First-principles data

r2SCAN+SOC gives ScTa2Ga4 in I4/mmm, No. 139 (biaxially strained by -1.5% in the (001) plane) a DOS near EF (about ±0.2 eV) of 0.342 states/eV per atom, an E_strained − E_unstrained of 7.380 meV atom⁻¹ and an average of the two in-plane principal stresses (tension taken as positive) of -4.702 GPa.
DFT (PBEsol) gives Hf5Cr2N3 in R-3m a computed bandgap energy of 0.00 eV.